Simulation summary

tetragonal Rb2PdF5 (rubidium palladium fluoride) (P4/mmm, tetragonal) was studied in PBEsol, where its elastic constant C33 equals 114.1 GPa, its elastic constant C44 equals 6.28 GPa, its Poisson's ratio (Hill average) equals 0.290, its longitudinal speed of sound in a polycrystal equals 3.073 km/s, its transverse speed of sound in a polycrystal equals 1.671 km/s and its elastic Debye temperature equals 207.1 K.
BaSe (P63/mmc) was studied in PBEsol, where its elastic constant C33 equals 88.56 GPa, its elastic constant C44 equals 24.21 GPa, its Poisson's ratio (Hill average) equals 0.277, its longitudinal speed of sound in a polycrystal equals 3.565 km/s, its transverse speed of sound in a polycrystal equals 1.980 km/s and its elastic Debye temperature equals 201.4 K.
Within PBEsol, tetragonal NbPtSi (niobium platinum silicide) (P4/nmm, tetragonal) is found to have an elastic constant C33 of 413.9 GPa, an elastic constant C44 of 89.39 GPa, a Drude plasma energy (mean over directions) of 4.137 eV, a Drude plasma energy (in the basal plane) of 3.546 eV, a Drude plasma energy (along c) of 5.118 eV and a resistivity times mean free path, ρλ (mean over directions) of 15.09 10⁻¹⁶ Ω m².
tetragonal BaWO4 (initialized in the C2/c phase) was studied in r2SCAN, where its elastic constant C33 equals 85.33 GPa, its elastic constant C44 equals 28.39 GPa, its energy relative to the I41/a structure equals 0.010 meV/atom, its Poisson's ratio (Hill average) equals 0.319, its longitudinal speed of sound in a polycrystal equals 3.946 km/s and its transverse speed of sound in a polycrystal equals 2.033 km/s.
trigonal SnSiC (P-3m1, trigonal) was studied in PBEsol, where its elastic constant C33 equals 229.1 GPa, its elastic constant C44 equals 23.41 GPa, its Poisson's ratio (Hill average) equals 0.295, its longitudinal speed of sound in a polycrystal equals 5.642 km/s, its transverse speed of sound in a polycrystal equals 3.044 km/s and its elastic Debye temperature equals 388.4 K.
tetragonal LaAgSi (lanthanum silver silicide) (I41md, tetragonal) was studied in PBEsol, where its elastic constant C33 equals 152.3 GPa, its elastic constant C44 equals 34.97 GPa, its Poisson's ratio (Hill average) equals 0.336, its longitudinal speed of sound in a polycrystal equals 4.385 km/s, its transverse speed of sound in a polycrystal equals 2.178 km/s and its elastic Debye temperature equals 256.0 K.
tetragonal LaScRhSi2 (lanthanum scandium rhodium silicide) (I-4m2, tetragonal) was studied in PBEsol, where its elastic constant C33 equals 189.8 GPa, its elastic constant C44 equals 62.59 GPa, its Drude plasma energy (mean over directions) equals 2.797 eV, its Drude plasma energy (in the basal plane) equals 3.028 eV, its Drude plasma energy (along c) equals 2.265 eV and its resistivity times mean free path, ρλ (mean over directions) equals 22.50 10⁻¹⁶ Ω m².
tetragonal BaRh2Sb2 (barium rhodium antimonide) (I4/mmm, tetragonal) was studied in HISS, where its elastic constant C33 equals 77.16 GPa, its elastic constant C44 equals 39.77 GPa, its Poisson's ratio (Hill average) equals 0.268, its longitudinal speed of sound in a polycrystal equals 3.943 km/s, its transverse speed of sound in a polycrystal equals 2.221 km/s and its elastic Debye temperature equals 253.8 K.
tetragonal HfGeO4 (I41/amd, tetragonal) was studied in PBEsol, where its elastic constant C33 equals 457.2 GPa, its elastic constant C44 equals 90.34 GPa, its Poisson's ratio (Hill average) equals 0.315, its longitudinal speed of sound in a polycrystal equals 6.646 km/s, its transverse speed of sound in a polycrystal equals 3.453 km/s and its elastic Debye temperature equals 508.2 K.
Sc2HfInC (P4/mmm) was studied in vdW-DF-cx, where its elastic constant C33 equals 306.1 GPa, its elastic constant C44 equals 87.81 GPa, its Poisson's ratio (Hill average) equals 0.188, its longitudinal speed of sound in a polycrystal equals 5.872 km/s, its transverse speed of sound in a polycrystal equals 3.641 km/s and its elastic Debye temperature equals 454.3 K.
YScCTe (P-3m1) was studied in PBEsol, where its elastic constant C33 equals 182.8 GPa, its elastic constant C44 equals 73.72 GPa, its Poisson's ratio (Hill average) equals 0.249, its longitudinal speed of sound in a polycrystal equals 5.577 km/s, its transverse speed of sound in a polycrystal equals 3.222 km/s and its elastic Debye temperature equals 395.1 K.
AgCaScF6 (P3) was studied in PBEsol, where its elastic constant C33 equals 159.4 GPa, its elastic constant C44 equals 46.08 GPa, its Poisson's ratio (Hill average) equals 0.337, its longitudinal speed of sound in a polycrystal equals 5.604 km/s, its transverse speed of sound in a polycrystal equals 2.778 km/s and its elastic Debye temperature equals 410.6 K.
Within HSE06, tetragonal LaPdP (lanthanum palladium phosphide) (I41md, tetragonal) is found to have an elastic constant C33 of 201.9 GPa, an elastic constant C44 of 36.74 GPa, a Poisson's ratio (Hill average) of 0.322, a longitudinal speed of sound in a polycrystal of 4.848 km/s, a transverse speed of sound in a polycrystal of 2.487 km/s and an elastic Debye temperature of 300.0 K.
Within PBEsol, rhombohedral intermetallic Sr2Ir3Au (R-3m, rhombohedral) is found to have an elastic constant C33 of 222.6 GPa, an elastic constant C44 of 61.35 GPa, a Drude plasma energy (mean over directions) of 3.415 eV, a Drude plasma energy (in the basal plane) of 3.717 eV, a Drude plasma energy (along c) of 2.712 eV and a resistivity times mean free path, ρλ (mean over directions) of 13.90 10⁻¹⁶ Ω m².
Within HSE06+D3(BJ), trigonal Pt3TeSSe4 (P3m1, trigonal) (remark: doubtful: it relaxed to a cell whose proportions differ from the given one's by over 8%) is found to have an elastic constant C33 of 64.43 GPa, an elastic constant C44 of 62.41 GPa and a Poisson's ratio (Hill average) of 0.226.
tetragonal ZnNiP (zinc nickel phosphide) (I4/mmm, tetragonal) was studied in PBEsol, where its elastic constant C33 equals 299.7 GPa, its elastic constant C44 equals 60.98 GPa, its Drude plasma energy (mean over directions) equals 4.376 eV, its Drude plasma energy (in the basal plane) equals 4.974 eV, its Drude plasma energy (along c) equals 2.822 eV and its resistivity times mean free path, ρλ (mean over directions) equals 16.56 10⁻¹⁶ Ω m².
Within PBEsol, MgLa2Zn3Al4 (P-4m2) is found to have an elastic constant C33 of 115.0 GPa, an elastic constant C44 of 60.94 GPa, a Poisson's ratio (Hill average) of 0.221, a longitudinal speed of sound in a polycrystal of 5.272 km/s, a transverse speed of sound in a polycrystal of 3.155 km/s and an elastic Debye temperature of 381.1 K.
tetragonal IrNi2ZnB (iridium nickel zinc boride) (P4/mmm, tetragonal) was studied in PBEsol, where its elastic constant C33 equals 528.0 GPa, its elastic constant C44 equals 62.88 GPa, its Poisson's ratio (Hill average) equals 0.316, its longitudinal speed of sound in a polycrystal equals 5.494 km/s, its transverse speed of sound in a polycrystal equals 2.851 km/s and its elastic Debye temperature equals 420.4 K.
NaBO2 (I-42d) was studied in PBEsol, where its elastic constant C33 equals 186.9 GPa, its elastic constant C44 equals 114.1 GPa, its Poisson's ratio (Hill average) equals 0.245, its longitudinal speed of sound in a polycrystal equals 9.282 km/s, its transverse speed of sound in a polycrystal equals 5.392 km/s and its elastic Debye temperature equals 873.2 K.
Within PBEsol, CsYIn2Br6 (R3) is found to have an elastic constant C33 of 12.90 GPa, an elastic constant C44 of 4.54 GPa, a Poisson's ratio (Hill average) of 0.428, a longitudinal speed of sound in a polycrystal of 1.986 km/s, a transverse speed of sound in a polycrystal of 0.706 km/s and an elastic Debye temperature of 70.21 K.
Within rVV10, trigonal NbW3S2Se6 (P3m1, trigonal) is found to have an elastic constant C33 of 58.18 GPa, an elastic constant C44 of 12.21 GPa and a Poisson's ratio (Hill average) of 0.254.
Measurements on BaO (rock salt, Fm-3m) find a Poisson's ratio of 0.297 (298 K, adiabatic, Hill average of single-crystal constants, ultrasonic pulse), a longitudinal speed of sound of 4.523 km/s (298 K, adiabatic, Hill average of single-crystal constants, ultrasonic pulse), a transverse speed of sound of 2.436 km/s (single crystal, 298 K, Hill average from single-crystal constants, ultrasonic pulse) and a Debye temperature of 297 K (296 K, from elastic constants, Hill average of single-crystal constants). NiAs-type BaO (P63/mmc, hexagonal) was studied in r2SCAN, where its elastic constant C33 equals 171.7 GPa, its elastic constant C44 equals 24.11 GPa, its Poisson's ratio (Hill average) equals 0.324, its longitudinal speed of sound in a polycrystal equals 4.303 km/s, its transverse speed of sound in a polycrystal equals 2.195 km/s and its elastic Debye temperature equals 267.5 K.
Within PBEsol, hexagonal intermetallic CaYPd4Mg2 (P-6m2, hexagonal) is found to have an elastic constant C33 of 113.2 GPa, an elastic constant C44 of 32.48 GPa, a Poisson's ratio (Hill average) of 0.322, a longitudinal speed of sound in a polycrystal of 4.366 km/s, a transverse speed of sound in a polycrystal of 2.235 km/s and an elastic Debye temperature of 277.7 K.
Within HSE06, tetragonal intermetallic Ir2ZnAl (P4/mmm, tetragonal) is found to have an elastic constant C33 of 369.7 GPa, an elastic constant C44 of 140.9 GPa, a Poisson's ratio (Hill average) of 0.273, a longitudinal speed of sound in a polycrystal of 5.282 km/s, a transverse speed of sound in a polycrystal of 2.951 km/s and an elastic Debye temperature of 411.7 K.
tetragonal intermetallic Sc2CoAl8 (P4/mmm, tetragonal) was studied in PBEsol, where its elastic constant C33 equals 200.3 GPa, its elastic constant C44 equals 75.61 GPa, its Poisson's ratio (Hill average) equals 0.203, its longitudinal speed of sound in a polycrystal equals 7.658 km/s, its transverse speed of sound in a polycrystal equals 4.675 km/s and its elastic Debye temperature equals 607.2 K.
tetragonal Ca3ZnO4 (calcium zinc oxide) (I4/mmm, tetragonal) was studied in vdW-DF, where its elastic constant C33 equals 210.0 GPa, its elastic constant C44 equals 75.95 GPa, its Poisson's ratio (Hill average) equals 0.230, its longitudinal speed of sound in a polycrystal equals 7.262 km/s, its transverse speed of sound in a polycrystal equals 4.301 km/s and its elastic Debye temperature equals 593.6 K.
Within PBEsol, trigonal PbGe3Si8 (P3m1, trigonal) is found to have an elastic constant C33 of 155.8 GPa, an elastic constant C44 of 40.88 GPa, a Poisson's ratio (Hill average) of 0.255, a longitudinal speed of sound in a polycrystal of 5.791 km/s, a transverse speed of sound in a polycrystal of 3.322 km/s and an elastic Debye temperature of 392.3 K.
Within PBEsol, tetragonal HgRh2NiC (mercury rhodium nickel carbide) (P4/mmm, tetragonal) is found to have an elastic constant C33 of 330.9 GPa, an elastic constant C44 of 75.39 GPa, a Poisson's ratio (Hill average) of 0.335, a longitudinal speed of sound in a polycrystal of 5.310 km/s, a transverse speed of sound in a polycrystal of 2.644 km/s and an elastic Debye temperature of 378.4 K.
tetragonal LuZnNO (P4/mmm, tetragonal) was studied in PBEsol, where its elastic constant C33 equals 425.4 GPa, its elastic constant C44 equals 107.3 GPa, its Poisson's ratio (Hill average) equals 0.238, its longitudinal speed of sound in a polycrystal equals 5.782 km/s, its transverse speed of sound in a polycrystal equals 3.389 km/s and its elastic Debye temperature equals 491.9 K.
rhombohedral intermetallic Ca2CuAl3 (R-3m, rhombohedral) was studied in PBEsol, where its elastic constant C33 equals 130.4 GPa, its elastic constant C44 equals 42.74 GPa, its Drude plasma energy (mean over directions) equals 5.155 eV, its Drude plasma energy (in the basal plane) equals 5.291 eV, its Drude plasma energy (along c) equals 4.872 eV and its resistivity times mean free path, ρλ (mean over directions) equals 12.03 10⁻¹⁶ Ω m².
rhombohedral ordered GaP0.2Sb0.8 (R3m, rhombohedral) was studied in PBEsol, where its elastic constant C33 equals 114.3 GPa, its elastic constant C44 equals 29.58 GPa, its Poisson's ratio (Hill average) equals 0.257, its Vickers hardness (empirical estimate) equals 4.891 GPa, its longitudinal speed of sound in a polycrystal equals 4.292 km/s and its transverse speed of sound in a polycrystal equals 2.456 km/s.
Within rVV10, V4Si3GeS4 (I-42m) is found to have an elastic constant C33 of 223.5 GPa, an elastic constant C44 of 65.82 GPa, a Poisson's ratio (Hill average) of 0.273, a longitudinal speed of sound in a polycrystal of 6.947 km/s, a transverse speed of sound in a polycrystal of 3.884 km/s and an elastic Debye temperature of 528.6 K.